Simulation summary

Compound, Space group, Case, Theory, Remark, Result
L12 Fe₃Ga, -, "titanium incorporated on the gallium sublattice (Ti_Ga), 25% Ti substitution", OFR2, doubtful, D(E) averaged from about 0.4 eV below to about 0.4 eV above EF 0.694 states/eV per atom; spin polarisation of the electronic states near the Fermi level -44.69 %; total magnetic moment per cell 26.52 μB; maximum site-projected spin moment 2.324 μB
Ca₂Pd₃AuSi₄, P4̄m2, "neutral palladium-on-calcium antisite defect (Pd_Ca), 30 atoms per supercell", DFT (PBEsol), -, D(E) averaged from about 0.4 eV below to about 0.4 eV above EF 0.447 states/eV per atom